Task: estimate the DFT-PBEsol result for orthorhombic ordered Cd₀.₅Zn₀.₅F₂ (#65).
Answer: maximum distance from F to its first-shell neighbors 2.230 Å

Task: estimate the PBE+D3(BJ) result for CrF2 (P21/c) (+2.4% biaxial strain in the (100) plane).
Answer: maximum distance from F to its first-shell neighbors 2.003 Å and out-of-plane strain normal to (100) -3.451 %

Q: What does DFT-PBE give for orthorhombic InOF (indium oxide fluoride) (#70) (-0.75% (010) biaxial strain)?
A: The maximum distance from F to its first-shell neighbors is 2.157 Å and the out-of-plane strain normal to (010) is 0.767 %.